First-principles data

- YTe₂ (P4/nmm, No. 129): r2SCAN+rVV10 net magnetic moment 0.00 μB/atom
- CdMnTe2 (R3m): r2SCAN+rVV10 net magnetic moment 0.00 μB/atom
- Co₄ScGe₆ (I-42m, No. 121): r2SCAN meta-GGA net magnetic moment 0.00 μB/atom
- Ga₆Ti (I4/mmm, No. 139): r2SCAN meta-GGA net magnetic moment 0.00 μB/atom